DFT results

Compound; Symmetry; System; Functional; Average nearest-neighbor outward relaxation at the defect site [Å]; Largest atomic shift in the host crystal [Å]
ZrTi3Si8; C222; neutral point defect Si_Ti (site 1 of 2), 24 atoms per supercell; PBEsol; 0.083; 0.172